Calculated properties

crystal & case & theory & remark & result \\
\hline
amorphous InGaZnO4 with 6.9 OH per nm² & reaction MoO2Cl2 → MoO2Cl* + Cl* at a full inhibitor layer of aniline (bound by aniline + OH* → C6H6N* + H2O; 4.3 per nm²), 1.16 nm² cell, gas at 10 Pa & transition-state theory on optB88-vdW//r2SCAN+rVV10 & not checked against measurements; an unconfirmed saddle; one patch of a glass that a learned potential made; the slab has a lower form; with estimated vibrations & common logarithm of the forward reaction rate coefficient (per second, from the adsorbed state) at 400 °C 7.2 \\
a-Al₂O₃ with an OH site density of 7.2 sites/nm² & reaction [CH3O3S]* + MoO2Cl2 → Cl* + [CH3O3S]MoO2Cl at a full inhibitor layer of methanesulfonic acid (bound by MeSO3H + OH* → CH3SO3* + H2O; 3.6 per nm²), less one molecule per cell,, 1.11 nm² cell, gas at 10 Pa & transition-state theory on optB88-vdW//r2SCAN+rVV10 & not checked against measurements; one patch of a glass that a learned potential made; the slab has a lower form; with estimated vibrations & common logarithm of the forward reaction rate coefficient (per second, from the adsorbed state) at 400 °C 0.1 \\
a-Ta₂O₅ with an OH site density of 4.7 sites/nm² & reaction Mo(C6H6)2 → Mo(C6H6)* + C6H6, 1.27 nm² cell, gas at 10 Pa & transition-state theory on HSE06-D3(BJ)//r2SCAN+rVV10 & r2SCAN+rVV10 missed its lab check on sticking probabilities; a lower path may exist; a structure isn't fully relaxed; one patch of a glass that a learned potential made; the products lie above the transition state; the slab has a lower form; with estimated vibrations & common logarithm of the forward reaction rate coefficient (per second, from the adsorbed state) at 250 °C -7.4 \\
a-HfO₂ with an OH site density of 6.7 sites/nm² & reaction O-H* + HfCpCl3 → O-HfCl3* + CpH (HfCpCl3 = trichloro(cyclopentadienyl)hafnium) at a full inhibitor layer of (dimethylamino)trimethylsilane (bound by SiMe3(NMe2) + H* → SiC3H9* + C2H7N; 2.5 per nm²), 1.19 nm² cell, gas at 10 Pa & transition-state theory on ωB97M-V//r2SCAN+rVV10 & not checked against measurements; one patch of a glass that a learned potential made; with estimated vibrations & common logarithm of the forward reaction rate coefficient (per second, from the adsorbed state) at 250 °C -3.1 \\
Si(100)-(2×1), with one OH and one H on each dimer, and every OH on the same side of the row & reaction O-H* + MoO2Cl2 → O-MoOCl2(OH)*, 1.18 nm² cell, gas at 10 Pa & transition-state theory on rev-vdW-DF2//r2SCAN+rVV10 & this method missed its lab check on sticking probabilities; a higher saddle may lie on the way; an unconfirmed saddle; from a constrained structure, not a true saddle; with estimated vibrations & common logarithm of the forward reaction rate coefficient (per second, from the adsorbed state) at 250 °C 3.4 \\
a-SiO₂ with an OH site density of 4.1 sites/nm² & reaction O-H* + Ru(tmm)(CO)3 → O-Ru(CO)3(tmm·H)* (Ru(tmm)(CO)3 = tricarbonyl(trimethylenemethane)ruthenium) at a full inhibitor layer of (3-aminopropyl)triethoxysilane (bound by APTES + H* → SiC7H18NO2* + C2H6O; 1.4 per nm²), 1.45 nm² cell, gas at 10 Pa & transition-state theory on HSE06-D3(BJ)//r2SCAN+rVV10 & not checked against measurements; an unconfirmed saddle; one patch of a glass that a learned potential made; the slab has a lower form; with estimated vibrations & common logarithm of the forward reaction rate coefficient (per second, from the adsorbed state) at 250 °C -6.2 \\
clean Cu(111) & reaction [CH2S]H* + RuO4 → [CH2S]ORuO2(OH)* at a full inhibitor layer of methanethiol (bound by MeSH → CH3S* + ½ H2; 6.1 per nm²), 1.48 nm² cell, gas at 10 Pa & transition-state theory on rev-vdW-DF2//r2SCAN+rVV10 & not checked against measurements; the adsorbed precursor is ionized, so this holds only at about one per cell; with estimated vibrations & common logarithm of the forward reaction rate coefficient (per second, from the adsorbed state) at 250 °C 1.9 \\
O-terminated TiN(111) with 1 ML O on the sites of the next N layer and H on 1/3 of the O atoms & reaction O-H* + MoO2Br2 → O-MoOBr2(OH)*, 0.93 nm² cell, gas at 10 Pa & transition-state theory on optB88-vdW//r2SCAN+rVV10 & r2SCAN+rVV10 missed its lab check on sticking probabilities; crowded by its periodic images; the adsorbed molecule is an ion & common logarithm of the forward reaction rate coefficient (per second, from the adsorbed state) at 250 °C 12.4; log10(forward TOF / s⁻¹) at 250 °C, without the back reaction 4.1 \\
Cu₂O(100) slab with 5.6 bridge-bonded OH per nm² (native Cu oxide model) & reaction O-H* + HfCl4 → O-HfCl3* + HCl at a full inhibitor layer of aniline (bound by aniline + OH* → C6H6N* + H2O; 4.2 per nm²), 1.43 nm² cell, gas at 10 Pa & transition-state theory on rev-vdW-DF2//r2SCAN+rVV10 & not checked against measurements; with estimated vibrations & common logarithm of the forward reaction rate coefficient (per second, from the adsorbed state) at 250 °C -5.5 \\
NH₂/NH-terminated amorphous Si₃N₄ (4.3 NH₂/nm², 4.3 NH/nm²) & reaction N-H* + Hf(MeCp)2Me(OMe) → N-Hf(MeCp)2Me* + MeOH (Hf(MeCp)2Me(OMe) = methoxo(methyl)bis(methylcyclopentadienyl)hafnium) at a full inhibitor layer of acetylacetone (enol) (bound by Hacac + NH2* → C5H7O2* + NH3; 3.4 per nm²), 1.16 nm² cell, gas at 10 Pa & transition-state theory on ωB97M-V//r2SCAN+rVV10 & not checked against measurements; from a constrained structure, not a true saddle; its edge-sharing tetrahedra may be unusually reactive; one patch of a glass that a learned potential made; the slab has a lower form; with estimated vibrations & common logarithm of the forward reaction rate coefficient (per second, from the adsorbed state) at 250 °C -71.9 \\
clean Ru(0001) & reaction HfCl4 → HfCl3* + Cl* at a full inhibitor layer of HCOOH (bound by HCOOH → CHO2* + ½ H2; 7.6 per nm²), 1.57 nm² cell, gas at 10 Pa & transition-state theory on rev-vdW-DF2//r2SCAN+rVV10 & not checked against measurements; from a constrained structure, not a true saddle; the inhibitors move aside, over an unknown barrier; with estimated vibrations & common logarithm of the forward reaction rate coefficient (per second, from the adsorbed state) at 250 °C 1.2 \\
clean W(110) & reaction [S]* + Mo(C6H6)2 → [S]Mo(C6H6)* + C6H6 at a full inhibitor layer of butanethiol (bound by BuSH → C4H9* + S* + ½ H2; 2.7 per nm²), 1.48 nm² cell, gas at 10 Pa & transition-state theory on rev-vdW-DF2//r2SCAN+rVV10 & not checked against measurements; an unconfirmed saddle; with estimated vibrations & common logarithm of the forward reaction rate coefficient (per second, from the adsorbed state) at 250 °C -8.8 \\
bare Co(0001) & reaction Ru(tmm)(CO)3 → Ru(tmm)(CO)2* + CO* (Ru(tmm)(CO)3 = tricarbonyl(trimethylenemethane)ruthenium) at a full inhibitor layer of ethanol (bound by EtOH → C2H5O* + ½ H2; 5.4 per nm²), less one molecule per cell,, 1.47 nm² cell, gas at 10 Pa & transition-state theory on rev-vdW-DF2//r2SCAN+rVV10 & not checked against measurements; from a constrained structure, not a true saddle; the reference layer relaxed to a lower form; the top may be a constrained point on the way into the layer; with estimated vibrations & common logarithm of the forward reaction rate coefficient (per second, from the adsorbed state) at 250 °C 0.5 \\
m-ZrO₂(1̄11) hydroxylated with 4.5 bridging OH nm⁻² & reaction [C5H13O2Si]* + Ru(tmm)(CO)3 → [C5H13O2Si]Ru(tmm)(CO)2* + CO (Ru(tmm)(CO)3 = tricarbonyl(trimethylenemethane)ruthenium) at a full inhibitor layer of trimethoxy(propyl)silane (bound by Si(nPr)(OMe)3 + H* → SiC5H13O2* + CH4O; 2.3 per nm²), 1.33 nm² cell, gas at 10 Pa & transition-state theory on optB88-vdW//r2SCAN+rVV10 & not checked against measurements; from a constrained structure, not a true saddle; with estimated vibrations & common logarithm of the forward reaction rate coefficient (per second, from the adsorbed state) at 250 °C -30.4 \\
amorphous WO₃ slab with a surface OH density of 4.1 per nm², modeling the native oxide on tungsten & reaction O-H* + MoCp2H2 → O-MoH(C5H5)2* + H2 (MoCp2H2 = bis(cyclopentadienyl)dihydridomolybdenum), 1.46 nm² cell, gas at 10 Pa & transition-state theory on rev-vdW-DF2//r2SCAN+rVV10 & this method missed its lab check on sticking probabilities; an upper limit; from a constrained structure, not a true saddle; its electronic state is in doubt; one patch of a glass that a learned potential made; with estimated vibrations & common logarithm of the forward reaction rate coefficient (per second, from the adsorbed state) at 250 °C -10.7 \\
clean Mo(110) & reaction triazole → C2H2N3* + H* (by C-H scission; triazole = 1,2,4-triazole), 1.12 nm² cell, gas at 10 Pa & transition-state theory on rev-vdW-DF2//r2SCAN+rVV10 & this method missed its lab check on sticking probabilities; with estimated vibrations & common logarithm of the forward reaction rate coefficient (per second, from the adsorbed state) at 250 °C 6.2 \\
clean (001) surface of C54-TiSi₂ & reaction Hf(NEtMe)4 → Hf(NEtMe)3* + NEtMe* (with further changes of bonds; Hf(NEtMe)4 = tetrakis(ethylmethylamido)hafnium), 1.57 nm² cell, gas at 10 Pa & transition-state theory on optB88-vdW//r2SCAN+rVV10 & r2SCAN+rVV10 missed its lab check on sticking probabilities; includes a rearrangement of the surface; its electronic state is in doubt; other bonds change too; the saddle may be that of another motion; the slab has a lower form & common logarithm of the forward reaction rate coefficient (per second, from the adsorbed state) at 250 °C 8.9 \\